r2SCAN gives orthorhombic Y<sub>2</sub>Fe<sub>3</sub>Ga<sub>9</sub> intermetallic (space group Cmcm) an E<sub>form</sub> of -0.35 eV/atom. r2SCAN+U predicts that tetragonal chromium tin oxide (CrSnO<sub>4</sub>) (space group I-4m2) has an E<sub>form</sub> of -1.86 eV/atom. r2SCAN+rVV10 predicts that trigonal ytterbium technetium oxide (YbTc<sub>2</sub>O<sub>8</sub>) (space group P-3m1) has an E<sub>form</sub> of -1.99 eV/atom. r2SCAN predicts that tetragonal La<sub>2</sub>In<sub>3</sub> intermetallic (space group P4/mbm) has an E<sub>form</sub> of -0.65 eV/atom. r2SCAN predicts that triclinic strontium niobium oxide (Sr<sub>4</sub>Nb<sub>2</sub>O<sub>9</sub>) (space group P-1) has an E<sub>form</sub> of -3.15 eV/atom. r2SCAN gives orthorhombic Sc<sub>9</sub>Zr<sub>4</sub>Al<sub>11</sub> intermetallic (space group Cmmm) an E<sub>form</sub> of -0.39 eV/atom. r2SCAN+rVV10 gives rhombohedral mercury tin arsenide (HgSn<sub>2</sub>As<sub>2</sub>) (space group R-3m) an E<sub>form</sub> of 0.02 eV/atom. r2SCAN+rVV10 gives monoclinic cesium sodium lithium iodide (Cs<sub>2</sub>NaLi<sub>2</sub>I<sub>5</sub>) (space group C2/m) an E<sub>form</sub> of -1.57 eV/atom. r2SCAN predicts that triclinic europium osmium oxide (EuOsO<sub>4</sub>) (space group P-1) has an E<sub>form</sub> of -2.06 eV/atom. r2SCAN predicts that monoclinic Cr<sub>2</sub>Ni<sub>6</sub>Pt intermetallic (space group C2/m) has an E<sub>form</sub> of -0.03 eV/atom. r2SCAN predicts that trigonal BaTaAsO<sub>6</sub> (space group P312) has an E<sub>form</sub> of -2.54 eV/atom. r2SCAN gives monoclinic Ba<sub>4</sub>AuSn intermetallic (space group C2/c) an E<sub>form</sub> of -0.59 eV/atom. r2SCAN gives La3Rh4Ga2Si2 (space group Immm) an E<sub>form</sub> of -1.00 eV/atom. r2SCAN predicts that RbCeRuH6 (space group F-43m) has an E<sub>form</sub> of -0.43 eV/atom. r2SCAN predicts that tetragonal gallium osmium oxide (GaOsO<sub>4</sub>) (space group I4<sub>1</sub>md) has an E<sub>form</sub> of -1.50 eV/atom. r2SCAN gives rhombohedral Ce<sub>2</sub>Rh<sub>3</sub>Be intermetallic (space group R-3m) an E<sub>form</sub> of -0.76 eV/atom. r2SCAN predicts that monoclinic Li<sub>4</sub>Sr<sub>3</sub>Ge<sub>2</sub>N<sub>6</sub> (space group C2/m) has an E<sub>form</sub> of -0.73 eV/atom. r2SCAN predicts that monoclinic sodium plutonium oxide (Na<sub>2</sub>PuO<sub>3</sub>) (space group C2/c) has an E<sub>form</sub> of -2.60 eV/atom. r2SCAN predicts that monoclinic lanthanum silver platinum oxide (La<sub>2</sub>AgPtO<sub>6</sub>) (space group C2/m) has an E<sub>form</sub> of -2.10 eV/atom. r2SCAN predicts that tetragonal Ti<sub>3</sub>MnPd<sub>4</sub> intermetallic (space group P4/mmm) has an E<sub>form</sub> of -0.51 eV/atom. r2SCAN gives orthorhombic Mg<sub>2</sub>RhIn<sub>2</sub> intermetallic (space group Ibam) an E<sub>form</sub> of -0.28 eV/atom. r2SCAN predicts that orthorhombic La<sub>2</sub>Cu<sub>2</sub>Zn intermetallic (space group Cmmm) has an E<sub>form</sub> of -0.23 eV/atom. r2SCAN gives cubic Nb<sub>6</sub>RhPt intermetallic (space group Pm-3) an E<sub>form</sub> of -0.39 eV/atom. r2SCAN+rVV10 gives Ag8TeBr6 (space group R-3) an E<sub>form</sub> of -0.33 eV/atom. r2SCAN+rVV10 gives triclinic TcO<sub>2</sub>F<sub>3</sub> (space group P-1) an E<sub>form</sub> of -1.92 eV/atom. r2SCAN predicts that orthorhombic potassium sodium lithium oxide (K<sub>2</sub>NaLiO<sub>2</sub>) (space group Ibam) has an E<sub>form</sub> of -1.39 eV/atom. r2SCAN predicts that tetragonal ZrCoPt<sub>2</sub> intermetallic (space group I4/mmm) has an E<sub>form</sub> of -0.80 eV/atom. r2SCAN predicts that Ti3NbPt12 (space group P4/mmm) has an E<sub>form</sub> of -0.83 eV/atom. r2SCAN+rVV10 predicts that tetragonal Cs<sub>2</sub>NpO<sub>2</sub>Cl<sub>4</sub> (dicesium neptunyl tetrachloride) (space group I4/mmm) has an E<sub>form</sub> of -2.48 eV/atom. As measured, Cs2NpO2Cl4 (C2/m) has a formation enthalpy of -2056.1 kJ/mol (298.15 K). r2SCAN+rVV10 predicts that monoclinic KBaSbS<sub>4</sub> (space group P2<sub>1</sub>/m) has an E<sub>form</sub> of -1.23 eV/atom. r2SCAN+rVV10 gives rhombohedral chromium rhodium telluride (Cr<sub>3</sub>RhTe<sub>8</sub>) (space group R-3m) an E<sub>form</sub> of -0.34 eV/atom. r2SCAN predicts that orthorhombic YbOs<sub>2</sub>Al<sub>10</sub> intermetallic (space group Cmcm) has an E<sub>form</sub> of -0.48 eV/atom.